First-principles data

When an added Mg atom in a-SiO2 (E_F − E_VBM = E_g/2) is calculated with PBEsol on r²SCAN geometries (remark: not checked against measurements; a learned potential made the glass), the energetically favored charge state is 2 e.
We ran HSE06 on r²SCAN geometries on an O atom (neighbours Ga at 1.86 Å (which has 4 O), Ga at 1.90 Å (4 O), Ga at 2.08 Å (5 O); 1.71 Å from the defect) at an O vacancy (charge +1; the missing O was bonded to 2 Ga and 1 Zn; nearest metals Ga at 1.7 Å, Ga at 2.5 Å, Zn at 2.8 Å, Ga at 3.4 Å and Ga at 3.6 Å) in amorphous Ga-Zn oxide (Ga:Zn = 5:1) (remark: a learned potential made the glass; it may ionize in a larger cell; this form is never the stable one in HSE06) and found that its s-orbital spin population in the atom's PAW sphere is 0.016 electrons and its n_p↑ − n_p↓ within the atomic PAW sphere is 0.041 electrons.
We ran unimolecular rate theory on CCSD(T)//PBE0-D3(BJ) on gaseous Zn(C2H5)I (10 Pa diluted in 100 Pa N2) (remark: the same calculation in ωB97M-V missed its lab check on main-group rates) and found that its common logarithm of the total one-step unimolecular decomposition rate constant, in s⁻¹, at 100 °C is -16.2, its common logarithm of the total one-step unimolecular decomposition rate constant, in s⁻¹, at 200 °C is -10.1, its common logarithm of the total one-step unimolecular decomposition rate constant, in s⁻¹, at 300 °C is -6.0, its common logarithm of the total one-step unimolecular decomposition rate constant, in s⁻¹, at 400 °C is -3.1 and its thermal decomposition temperature, defined by k = 0.01 s⁻¹ for total one-step unimolecular decomposition is 450 °C.
When the gas-phase release of a singly charged oxygen cation from WOF4(AsH3)⁺ to form WF4(AsH3) is calculated with ωB97M-V//ωB97X-D3(BJ) (remark: not checked against measurements), the ΔE_diss(0 K) is 11.05 eV.
We ran rev-vdW-DF2 on the IrHF5 adsorbate on Ir(111) (remark: some starts fell apart, so it may be short-lived) and found that its Bader net charge Q_ads is -0.93 e, its ΔWF on adsorption, 1.03 nm² per adsorbate is 1.59 eV and its highest harmonic vibrational frequency of the adsorbate is 1620 1/cm.
We ran r²SCAN on Zr (hcp) bicrystal with a (30-34) symmetric tilt boundary, rotation axis [1-210] (remark: not checked against measurements; r2SCAN puts another bulk phase lower; may depend on the cell's size) and found that its work of separation W_sep to relaxed, clean crystal surfaces is 2.93 J m-2.
When a Zn atom (neighbours O at 1.92, 1.93 and 2.01 Å; H at 1.66 Å; nearest metal Zn at 2.93 Å; 1.66 Å from the defect) at interstitial H (charge -1; as H on metal; nearest metals Zn at 1.7 Å, Zn at 1.7 Å, Ga at 2.8 Å, Zn at 3.4 Å and Ga at 3.5 Å) in non-crystalline InGaZnO4 is calculated with r²SCAN (remark: not checked against measurements; a learned potential made the glass; usually not the lowest form at this charge; includes a lasting rearrangement of the glass; without the cell's charged background, about 0.2 eV higher per unit of positive charge; with the core hole its sign may differ), the initial-state Zn 1s core-level shift (CLS) from the mean Zn binding energy in the defect-free film is -0.01 eV and the initial-state zinc 1s core-electron binding energy minus that of the same atom without the defect is 0.04 eV.
When Ru-for-Ni substitution in amorphous Ni55W45 (average over sites) is calculated with r²SCAN (remark: not checked against measurements; a learned potential made the glass; sites were chosen for an easy hop of the host's atom), the binding energy to a neighboring Ni vacancy (positive = attractive) is -0.01 eV.
When the sublimation 1/2 In2(C6H12NO)2(Me)4(s) → InC8H18NO(g) (C6H12NO has SMILES CC([O-])=NC(C)(C)C) (molecular crystal, space group P-1, hypothetical packing copied from the Al analogue) is calculated with PBE0-D4//rev-vdW-DF2 (remark: the same calculation in rev-vdW-DF2 missed its lab check on differences between like compounds), the static energy of sublimation ΔE_sub, phonons and molecular vibrations excluded is 97.6 kJ/mol and the molar sublimation enthalpy Δ_subH_m(298 K) is 91.9 kJ/mol.
When Sn7Cu2Ca6 in C2/m (structure optimized with r2SCAN, axes chosen so that a > c > b) is calculated with r²SCAN + spin-orbit coupling + Boltzmann transport with a constant relaxation time (remark: the same calculation in r2SCAN missed its lab check on Hall coefficients for a constant mean free path; so anisotropic that a polycrystal's value can lie far from the mean), the directionally averaged low-field Hall coefficient R_0 at T = 295 K is 5.66 ×10⁻¹⁰ m³/C.
We ran RPBE at r²SCAN's lattice on interstitial H next to interstitial O in HfO2 in Pca21 (charge +1, at a 3-fold site of O, C1 symmetry, local vibrational mode: the 3rd highest of 4, a bend or wag of H across its bond to O) (remark: the structure may be metastable in r2SCAN) and found that its ν_harm is 941 1/cm.
When a surface Zr atom (bonded to 6 O, and to 2 O of the adsorbate; 1.1 Å below the adsorbate-free surface's top heavy atom) beside reacted acetylacetone (enol) (split into C5H7O2 (on Zr) and H (on O)) on hydroxylated m-ZrO2(-111) slab with 4.5 bridge-bonded OH per nm² of surface (surface concentration Γ = 0.75 nm⁻²) is calculated with PBEsol ΔSCF on r²SCAN+rVV10 geometries (remark: its lab check passed, but had no case like this; its calibration, in a metal, may not carry over; other products may be lower; less sure for a transition metal in a compound), the Zr 3d5/2 XPS peak position on a binding-energy scale zeroed at the adsorbate-free surface's vacuum level and calibrated with one measured line is 186.20 eV.
When La,F-codoped polar orthorhombic Hf0.5Zr0.5O2 (Pca2₁) with La on 6.25% of cation sites and F on 3.12% of anion sites (zero stress, single Hf15Zr15La2O62F2 SQS cell, homogeneous polarization switching with polar and spacer layers interchanged) is calculated with HSE06 on r²SCAN+rVV10 geometries (remark: the band's highest image may be no saddle; another path to the same state is lower), the calculated bandgap (at the transition state) is 6.09 eV.
We ran ωB97M-V//ωB97X-D3(BJ) on the gas-phase dissociation Cu(CNMe)⁻ (in loosely held pieces) → Cu⁻ + CNMe (CNMe: methyl isocyanide) (remark: not checked against measurements) and found that its ΔE_diss(0 K) is 0.45 eV.
When the gas-phase reaction e + MoCl3Br → MoCl2Br + Cl⁺ + 2e is calculated with B2GP-PLYP-D3(BJ)//ωB97X-D3(BJ) (remark: not checked against measurements), the reaction threshold energy from thermochemistry at 0 K is 16.41 eV.
When the gas-phase dissociative ionization e⁻ + W(OH)4 → W(OH)3 + OH⁺ + 2 e⁻ is calculated with PBE0-D3(BJ)//ωB97X-D3(BJ) (remark: not checked against measurements; a ground state's spin is unsure), the reaction threshold energy from thermochemistry at 0 K is 17.18 eV.
When an O atom (neighbours Ga at 1.84 Å (which has 4 O), Zn at 1.92 Å (4 O), Zn at 1.94 Å (4 O); H at 2.15 Å; 2.15 Å from the defect) at interstitial H (charge 0; as H on metal; nearest metals Zn at 1.7 Å, Ga at 2.0 Å, Zn at 2.3 Å, Ga at 2.5 Å and Ga at 3.4 Å) in amorphous In-Ga-Zn oxide (In:Ga:Zn = 1:1:2) is calculated with HSE06 on r²SCAN geometries (remark: a learned potential made the glass; the structure isn't a minimum in HSE06; this form is never the stable one in HSE06), the s-orbital spin population in the atom's PAW sphere is 0.008 electrons and the n_p↑ − n_p↓ within the atomic PAW sphere is 0.201 electrons.
We ran RPBE on r²SCAN geometries on an added Al atom in a-W64B20N16 (relaxed from the largest voids, site-averaged) (remark: not checked against measurements; a learned potential made the glass) and found that its solution energy relative to bulk Al is 0.53 eV.
When an In atom (bonded to 5 O and 1 H; to 5 O without the defect; 1.99 Å from the defect) at an O vacancy holding one H (charge -1; as H on metal; the missing O was bonded to 3 In and 1 Zn; nearest metals In at 1.8 Å, In at 2.0 Å, Zn at 2.1 Å, In at 3.2 Å and In at 3.4 Å) in amorphous In-Zn-O with In:Zn = 2:1 is calculated with HSE06 on r²SCAN geometries (remark: such values missed their lab check, which had only other elements; a learned potential made the glass; it may ionize in a larger cell; metals trap two of the electrons, and in HSE06 such forms are almost never as stable as charge +1; includes a lasting rearrangement of the glass), the quadrupole coupling constant C_Q of ¹¹⁵In is -164 MHz.
We ran transition-state theory on r²SCAN on r²SCAN+rVV10 geometries on one H2 molecule in amorphous SiOₓ with x = 1.75 (modelled as Si40O70) (remark: not checked against measurements; the glass is a bond-switching model; uncertain by an order of magnitude or more; a real film may be far more permeable) and found that its log₁₀[P/(mol m⁻¹ s⁻¹ Pa⁻¹)] for the dilute gas at 25 °C, 5-cell median is -22.5, its log₁₀[P/(mol m⁻¹ s⁻¹ Pa⁻¹)] for the dilute gas at 200 °C, 5-cell median is -19.0, its log₁₀[P/(mol m⁻¹ s⁻¹ Pa⁻¹)] for the dilute gas at 400 °C, 5-cell median is -17.1 and its log₁₀[P/(mol m⁻¹ s⁻¹ Pa⁻¹)] for the dilute gas at 900 °C, 5-cell median is -15.2.
We ran r²SCAN-D4//ωB97X-D3(BJ) on electron-impact cracking of ScBr2(NH2) gas to ScBr(NH2)⁺ + Br + 2e⁻ (remark: not checked against measurements) and found that its reaction threshold energy from thermochemistry at 0 K is 11.02 eV.
We ran HSE06 ΔSCF on r²SCAN+rVV10 geometries on an O atom (in C5HF6O2; bonded to C; accepting an H bond from O) of reacted hexafluoroacetylacetone (enol) (split into C5HF6O2 (on Ga and O) and H (on O)) on bare β-Ga2O3(010) (coverage 0.73 per nm²) (remark: its lab check passed, but had no case like this; the surface is metastable, as it has a lower form; other products may be lower) and found that its O 1s XPS peak position on a binding-energy scale zeroed at the adsorbate-free surface's vacuum level and calibrated with one measured line is 537.64 eV and its binding energy offset of the oxygen 1s photoemission peak from the substrate's own peak is 1.34 eV.
When Pd2B in Pnnm (r2SCAN structure, axes c < a < b) is calculated with LAK + Boltzmann transport with a constant mean free path (remark: the same calculation in r2SCAN missed its lab check; so anisotropic that a polycrystal's value can lie far from the mean), the low-field Hall coefficient R_0 for H ∥ a at T = 295 K is 2.31 ×10⁻¹⁰ m³/C, the initial slope dρ_H/dB of the ordinary Hall resistivity for B ∥ b at 295 K (negative if electron-like) is -0.716 ×10⁻¹⁰ m³/C, the ordinary weak-field Hall coefficient at 295 K with the field along the c axis (negative for electron-like carriers) is 0.910 ×10⁻¹⁰ m³/C and the directionally averaged low-field Hall coefficient R_0 at T = 295 K is 0.833 ×10⁻¹⁰ m³/C.
When the reaction Si-CH3 + HCl → Si-Cl + CH4 of one molecule with one Si-CH3 bond in methylated silica glass (SiCOH) with three Si atoms for every two methyl groups (simulation cell Si27C18O45H54) (cleavage product of one typical scissile bond (1.85 Å), from attack at Si bearing 3 O and 1 C, leaving-group C attached to 3 H and 1 Si at 108°, 112° and 113° to the original bond) is calculated with r²SCAN+rVV10 (remark: the glass is a bond-switching model), the attacked-Si Bader charge is 3.20 e and the q_Bader(Cl of the molecule) is -0.77 e.
When the Be–Cs pair (neutral atoms, isolated) (lowest-energy state found, zero impact parameter, as a function of c.m. collision energy) is calculated with scalar-relativistic LDA (remark: not checked against measurements), the minimum approach distance at an energy of 1 eV is 2.312 Å, the minimum approach distance at an energy of 3 eV is 1.936 Å, the minimum approach distance at an energy of 10 eV is 1.502 Å, the minimum approach distance at an energy of 30 eV is 1.192 Å, the minimum approach distance at an energy of 100 eV is 0.856 Å and the minimum approach distance at an energy of 300 eV is 0.604 Å.
When a Ga atom (neighbours O at 1.81, 1.83, 1.86 and 1.98 Å; nearest metal Zn at 2.98 Å; 2.7 Å from the defect) at interstitial H (charge +1; as a hydroxyl; nearest metals Zn at 2.4 Å, Zn at 2.4 Å, Zn at 2.5 Å, Ga at 2.6 Å and Ga at 2.7 Å) in amorphous Ga-Zn-O with Ga:Zn = 1:1 is calculated with r²SCAN (remark: such values missed their lab check; a learned potential made the glass; includes a lasting rearrangement of the glass), the quadrupole interaction constant C_Q of the ⁷¹Ga nucleus is 24.7 MHz and the asymmetry parameter η of the electric field gradient tensor is 0.74.
When the reaction SiCH3* → CH3* + Si* on Si-terminated MnP-type RhSi(011) (axes b < a < c) is calculated with rev-vdW-DF2 (remark: this method missed its lab check), the activation energy from the adsorbed reactant is 1.02 eV.
We ran RPBE//rev-vdW-DF2 on the reaction CHNH* → CNH* + H* on Ni-terminated δ-Ni2Si(100) (axes b < a < c) and found that its activation energy from the adsorbed reactant is 0.92 eV.
When the (201) surface of NiSi in Pnma (outer planes as cut: Si/Si/Ni/Si at depths of 0.0/0.3/0.6/0.8 Å, axes: 5.2 × 3.4 × 5.6 Å) is calculated with optB88-vdW//rev-vdW-DF2 (remark: not checked against measurements), the surface energy per unit area (at mid-range chemical potentials) is 2.05 J m-2.
We ran optB88-vdW//r²SCAN+rVV10 on the reaction C6H17N2Si* + H2 → SiMe2(NMe2)2 + H* at a full inhibitor layer of bis(dimethylamino)dimethylsilane (bound by SiMe2(NMe2)2 → SiC6H17N2* + ½ H2; 0.7 per nm²) on pristine Co(0001) (cell footprint 1.47 nm²) (remark: r2SCAN+rVV10 missed its lab check on layers' densities and losses; a higher saddle may lie on the way; includes a rearrangement of the surface) and found that its activation energy E_a referenced to the adsorbed state is 0.46 eV.
When the Ar–Xe pair (neutral atoms, isolated) (lowest-energy electronic solution found, vs. two non-interacting atoms) is calculated with scalar-relativistic r²SCAN (remark: this method missed its lab check on noble gases' repulsion below 80 eV), the energy relative to the separated atoms at R = 0.25 Å is 10014.3 eV, the energy relative to the separated atoms at R = 0.3 Å is 6596.9 eV, the energy relative to the separated atoms at R = 0.35 Å is 4451.3 eV, the energy relative to the separated atoms at R = 0.4 Å is 3131.0 eV, the energy relative to the separated atoms at R = 0.45 Å is 2284.7 eV and the energy relative to the separated atoms at R = 0.5 Å is 1719.7 eV.
When tetrakis(dimethylamido)hafnium adsorbed on a full inhibitor layer of acetylacetone (enol) (bound by Hacac → C5H7O2* + ½ H2; 2.5 per nm²) on pristine Ru(0001) (cell footprint 1.57 nm²) is calculated with transition-state theory on r²SCAN+rVV10 (remark: not checked against measurements; with estimated vibrations), the Arrhenius activation energy for molecular desorption (250 °C) is 0.87 eV, the log10 A (s⁻¹), molecular desorption, 250 °C is 19.1, the log10(k_des/s⁻¹) for molecular desorption at 150 °C is 8.7, the log10(k_des/s⁻¹) for molecular desorption at 250 °C is 10.7 and the log10(k_des/s⁻¹) for molecular desorption at 350 °C is 12.1.